Sc2Co (I4/mcm) was studied in DFT-r2SCAN, where its magnitude of the spin polarisation P at the Fermi energy equals 0.0 %.